Within PBE0-D3(BJ)//ωB97X-D3(BJ), gaseous GeH2(OH)2 (name: dihydroxygermane) (remark: not checked against measurements; the ion is at best metastable) is found to have an adiabatic EA of -0.52 eV and a VDE of the anion of 1.08 eV.
Within CCSD(T)//ωB97X-D3(BJ), gaseous SiMe(NC4H8) (name: methyl(pyrrolidino)silicon) (remark: not checked against measurements; more diffuse functions might bind the anion more; the ion is at best metastable) is found to have an adiabatic EA of -0.11 eV and a VDE of the anion of 0.20 eV.
gaseous CH3CHC(O)CH3 was studied in ωB97M-V//ωB97X-D3(BJ) (remark: not checked against measurements), where its adiabatic EA equals 1.46 eV.
Within ωB97M-V//ωB97X-D3(BJ), gaseous BMe(StBu) (name: (tert-butanethiolato)(methyl)boron) (remark: not checked against measurements) is found to have an adiabatic EA of 0.55 eV.
Within ωB97M-V//ωB97X-D3(BJ), gaseous (CH3)2CC(O)OH (remark: not checked against measurements) is found to have an adiabatic EA of 1.32 eV.
gaseous Se(SiH3)2 (name: bis(silyl)selenium) was studied in ωB97M-V//ωB97X-D3(BJ) (remark: not checked against measurements; the ion is at best metastable), where its adiabatic EA equals -0.03 eV and its VDE of the anion equals 1.84 eV.
Within CCSD(T)//ωB97X-D3(BJ), gaseous Ti(SH)2 (name: bis(sulfanyl)titanium) (remark: not checked against measurements; a ground state's spin is unsure) is found to have an adiabatic EA of 1.42 eV.
gaseous HCNH (name: iminomethyl radical) was studied in PBE0-D3(BJ)//ωB97X-D3(BJ) (remark: this method's mean absolute error is over its lab check's limit), where its adiabatic EA equals 0.24 eV.
Within ωB97M-V//ωB97X-D3(BJ), gaseous ScClBr (name: bromochloroscandium) (remark: not checked against measurements) is found to have an adiabatic EA of 1.60 eV.
gaseous C5H4N (SMILES [c]1ccncc1) was studied in ωB97M-V//ωB97X-D3(BJ) (remark: not checked against measurements), where its adiabatic EA equals 1.50 eV.
gaseous ZnEt2(NH3) (name: amminediethylzinc) was studied in PBE0-D3(BJ)//ωB97X-D3(BJ) (remark: not checked against measurements; more diffuse functions might bind the anion more; the ion is at best metastable; a dipole-bound anion wouldn't show in this basis), where its adiabatic electron affinity (AEA) with the anion as a loose complex of fragments equals -0.49 eV.
gaseous Si(vinyl)F3 (name: trifluoro(vinyl)silane) was studied in PBE0-D3(BJ)//ωB97X-D3(BJ) (remark: not checked against measurements; the ion is at best metastable; a dipole-bound anion wouldn't show in this basis), where its adiabatic EA equals 0.02 eV.
gaseous Rh(O)H (name: hydridooxorhodium) was studied in PBE0-D3(BJ)//ωB97X-D3(BJ) (remark: not checked against measurements; a ground state's spin is unsure), where its adiabatic EA equals 1.68 eV and its VDE of the anion equals 1.76 eV.
gaseous Ga(Me-amd) (name: (N,N'-dimethylacetamidinato)gallium) was studied in r2SCAN-D4//ωB97X-D3(BJ) (remark: not checked against measurements; the ion is at best metastable; a dipole-bound anion wouldn't show in this basis), where its EA_ad (rearranged anion structure) equals -0.08 eV.
Within ωB97M-V//ωB97X-D3(BJ), gaseous SiCl3(PMe3) (name: trichloro(trimethylphosphine)silicon) (remark: not checked against measurements) is found to have an adiabatic electron affinity (AEA) with the anion as a loose complex of fragments of 2.69 eV.
gaseous TaF4(PH3) (name: tetrafluoro(phosphine)tantalum) was studied in ωB97M-V//ωB97X-D3(BJ) (remark: not checked against measurements), where its adiabatic electron affinity (AEA) with the anion as a loose complex of fragments equals 1.72 eV.
Within B2GP-PLYP-D3(BJ)//ωB97X-D3(BJ), gaseous Hf(NMe2)(OEt) (name: (dimethylamido)(ethoxo)hafnium) (remark: not checked against measurements; more diffuse functions might bind the anion more) is found to have an adiabatic EA of 0.01 eV and a VDE of the anion of 0.16 eV.
gaseous AlMe2Br (name: bromodimethylaluminium) was studied in B2GP-PLYP-D3(BJ)//ωB97X-D3(BJ) (remark: not checked against measurements), where its adiabatic EA equals 0.39 eV and its VDE of the anion equals 1.35 eV.
Within B2GP-PLYP-D3(BJ)//ωB97X-D3(BJ), gaseous Rh(OAc) (name: (acetato)rhodium) (remark: not checked against measurements; a ground state's spin is unsure) is found to have an adiabatic EA of 0.97 eV and a VDE of the anion of 1.34 eV.
Within ωB97M-V//ωB97X-D3(BJ), gaseous SnH3Me (name: trihydrido(methyl)tin) (remark: not checked against measurements; the ion is at best metastable) is found to have an adiabatic EA of -0.63 eV and a VDE of the anion of 0.85 eV.
gaseous Si(CF3)Cl (name: chloro(trifluoromethyl)silicon) was studied in r2SCAN-D4//ωB97X-D3(BJ) (remark: this method's mean absolute error is over its lab check's limit), where its adiabatic EA equals 1.95 eV.
gaseous In(OSiMe3) (name: (trimethylsiloxo)indium) was studied in ωB97M-V//ωB97X-D3(BJ) (remark: not checked against measurements), where its adiabatic EA equals 0.23 eV.
Within PBE0-D3(BJ)//ωB97X-D3(BJ), gaseous HfH3 (name: hafnium trihydride) (remark: not checked against measurements; a ground state's spin is unsure) is found to have an adiabatic EA of 0.51 eV and a VDE of the anion of 0.49 eV.
gaseous CH2=CHCN (name: acrylonitrile) was studied in r2SCAN-D4//ωB97X-D3(BJ) (remark: this method's mean absolute error is over its lab check's limit; more diffuse functions might bind the anion more; the ion is at best metastable; a dipole-bound anion wouldn't show in this basis), where its adiabatic EA equals 0.20 eV.